{"formula": "MgAs2Te4", "sg": "R-3m", "xc": "vdW-DF-cx", "crystallographic density Dx [g cm⁻³]": 5.85, "decomposition energy ΔEd (compound minus competing phases) [meV/atom]": 36}
{"formula": "ScGeSe3", "sg": "R-3", "xc": "r2SCAN meta-GGA", "crystallographic density Dx [g cm⁻³]": 4.53, "decomposition energy ΔEd (compound minus competing phases) [meV/atom]": 12, "atomization energy per atom [eV atom⁻¹]": 4.21}
{"formula": "FeWN2", "sg": "P63/mmc", "xc": "r2SCAN meta-GGA", "crystallographic density Dx [g cm⁻³]": 11.35, "decomposition energy ΔEd (compound minus competing phases) [meV/atom]": 78, "atomization energy per atom [eV atom⁻¹]": 5.88, "DOS at the Fermi level [per eV per atom]": 0.22}
{"formula": "CaNd3Sc4Te8", "sg": "P-3m1", "xc": "r2SCAN meta-GGA", "crystallographic density Dx [g cm⁻³]": 5.97, "decomposition energy ΔEd (compound minus competing phases) [meV/atom]": 38, "DOS at the Fermi level [per eV per atom]": 0.56}